DFT results

When the complex formed by fluorine incorporated on the oxygen sublattice and fluorine incorporated on the oxygen sublattice (F$_{\mathrm{O}}$–F$_{\mathrm{O}}$) in alpha-quartz GeO$_2$ (charge +1, spin 1/2, about C1 symmetry, nucleus: Ge with 3 O at 1.73 to 2.08 Å, part of the defect and with the most spin) is calculated with hybrid DFT (HSE06) (remark: this charge is never the stable one), the ⁷³Ge quadrupolar coupling constant is -85.9 MHz, the EFG asymmetry (V$_{xx}$ − V$_{yy}$)/V$_{zz}$ is 0.10, the Voronoi atomic spin population ρ is 0.520 electrons, the s-orbital spin population in the atom's PAW sphere is 0.276 electrons, the PAW-sphere p spin population of the atom is 0.151 electrons and the d-orbital spin population in the atom's PAW sphere is 0.003 electrons. When the complex formed by germanium incorporated on the aluminum sublattice and an aluminum vacancy (Ge$_{\mathrm{Al}}$–V$_{\mathrm{Al}}$) in AlN (charge +1, spin 3/2, about Cs symmetry, nucleus: Ge with 4 N at 1.81 to 1.89 Å, part of the defect, 3.75 Å from the atom with the most spin) is calculated with hybrid DFT (HSE06), the ⁷³Ge quadrupolar coupling constant is 26.3 MHz, the EFG asymmetry (V$_{xx}$ − V$_{yy}$)/V$_{zz}$ is 0.10, the Voronoi atomic spin population ρ is -0.001 electrons, the s-orbital spin population in the atom's PAW sphere is -0.001 electrons, the PAW-sphere p spin population of the atom is -0.002 electrons and the d-orbital spin population in the atom's PAW sphere is 0.002 electrons.